Simulation summary

Ba₂ZrBiO₆ in P2₁/c, no. 14 was studied in SevenNet-l3i5 (machine-learned potential) (remark: doubtful), where its min. optical phonon freq. at Γ (imag. as negative) equals 50.22 1/cm. Cd₂InSbO₆ in R3, no. 146 was studied in SevenNet-0+D3(BJ) (machine-learned potential), where its min. optical phonon freq. at Γ (imag. as negative) equals 88.59 1/cm. Y3Zn4Al2 in C2/m was studied in DFT-PBEsol, where its min. optical phonon freq. at Γ (imag. as negative) equals 41.48 1/cm. Pb₃SnSe₃Te in Amm2, no. 38 was studied in GFN1-xTB (tight binding), where its min. optical phonon freq. at Γ (imag. as negative) equals 21.72 1/cm. Within DFT-PBEsol, MnCo2Ga3 in P4/mmm is found to have a min. optical phonon freq. at Γ (imag. as negative) of 115.9 1/cm. Within MACE-MPA-0 (machine-learned potential), TiV2W in Immm is found to have a min. optical phonon freq. at Γ (imag. as negative) of 163.2 1/cm. Sr₂HgPBi in P2₁/m, no. 11 was studied in DFT-PBEsol, where its min. optical phonon freq. at Γ (imag. as negative) equals 28.53 1/cm. L12 TiPd₃ ((111) in-plane biaxial strain of +2.4%, no out-of-plane cell relaxation) was studied in MEAM (force field), where its min. optical phonon freq. at Γ (imag. as negative) equals 113.5 1/cm. Within PET-OMAD-S (machine-learned potential), CuGa2Te4 in I-42m (started as Fmm2) is found to have a min. optical phonon freq. at Γ (imag. as negative) of 59.81 1/cm. Within MACE-MPA-0 (machine-learned potential), Rb₅AgO₂Se in P4/mmm, no. 123 is found to have a min. optical phonon freq. at Γ (imag. as negative) of 36.60 1/cm. Co₉CuSn₂ in P-3m1, no. 164 was studied in MACE-MPA-0 (machine-learned potential), where its min. optical phonon freq. at Γ (imag. as negative) equals 59.01 1/cm. Tl₂GeI₄ in I4/mmm, no. 139 was studied in DFT-PBEsol, where its min. optical phonon freq. at Γ (imag. as negative) equals -26.91 1/cm. Within rVV10, C₂H₉N₄O₄As in Cc, no. 9 (P = 0.5 GPa) is found to have a min. optical phonon freq. at Γ (imag. as negative) of 36.48 1/cm. Within DFT-PBEsol, Sc₂Ni₂Ge₃ in Cmcm, no. 63 is found to have a min. optical phonon freq. at Γ (imag. as negative) of 67.96 1/cm. Within PET-OMAD-S (machine-learned potential), Zr₂InN in R3m, no. 160 is found to have a min. optical phonon freq. at Γ (imag. as negative) of 78.94 1/cm. Within DFT-PBEsol, InAl₂Sb₃ in Imm2, no. 44 ([010]–[100] shear strain: +0.75%) is found to have a min. optical phonon freq. at Γ (imag. as negative) of 48.35 1/cm. BaAuSn in P6₃/mmc, no. 194 was studied in PET-OMat-S (machine-learned potential), where its min. optical phonon freq. at Γ (imag. as negative) equals 27.84 1/cm. Hg₃Zn₂Te₅ in Cm, no. 8 was studied in Stillinger-Weber (force field), where its min. optical phonon freq. at Γ (imag. as negative) equals 41.11 1/cm. Within PET-MAD-S 1.6 (machine-learned potential), Ca₃Tl₄Al₂ in C2/m, no. 12 is found to have a min. optical phonon freq. at Γ (imag. as negative) of 32.97 1/cm. Au5Al3 in Cmmm was studied in PET-OMat-S (machine-learned potential) (remark: doubtful: it relaxed to a cell whose proportions differ from the given one's by over 8%), where its min. optical phonon freq. at Γ (imag. as negative) equals -33.64 1/cm. Within DFT-r2SCAN, NbVPd₆ in P-6m2, no. 187 is found to have a min. optical phonon freq. at Γ (imag. as negative) of -57.77 1/cm. Within MACE-MPA-0 (machine-learned potential), TaCo₃Si₅ in Imm2, no. 44 is found to have a min. optical phonon freq. at Γ (imag. as negative) of 126.8 1/cm. AgSmS₂ in R-3m, no. 166 was studied in MACE-MPA-0 (machine-learned potential), where its min. optical phonon freq. at Γ (imag. as negative) equals 32.39 1/cm. Within DFT-PBEsol, V₉W₄ in R-3m, no. 166 is found to have a min. optical phonon freq. at Γ (imag. as negative) of 76.18 1/cm. Within PET-OMat-S (machine-learned potential), Sc2TaFe in Imm2 is found to have a min. optical phonon freq. at Γ (imag. as negative) of 107.7 1/cm. Within PET-OMat-S (machine-learned potential), TaV₂Ni₆Hg₃ in Cmmm, no. 65 is found to have a min. optical phonon freq. at Γ (imag. as negative) of 42.92 1/cm. Within rVV10, In₇GaSe₅S₃ in P3m1, no. 156 is found to have a min. optical phonon freq. at Γ (imag. as negative) of 11.54 1/cm. Within MACE-MPA-0 (machine-learned potential), Dy₃Zn₃Si₂Ge in P-62m, no. 189 is found to have a min. optical phonon freq. at Γ (imag. as negative) of 77.99 1/cm. Within SevenNet-l3i5 (machine-learned potential), HfPdCu in I4mm, no. 107 is found to have a min. optical phonon freq. at Γ (imag. as negative) of 126.4 1/cm. ZrNbMnFe in F-43m, no. 216 was studied in SG4, where its min. optical phonon freq. at Γ (imag. as negative) equals 218.6 1/cm. Within EAM (force field), Co₅PtPdNi₃ in Amm2, no. 38 is found to have a min. optical phonon freq. at Γ (imag. as negative) of 91.61 1/cm. Within DFT-PBEsol, CsHg₂AlTe₄ in I222, no. 23 is found to have a min. optical phonon freq. at Γ (imag. as negative) of 13.53 1/cm.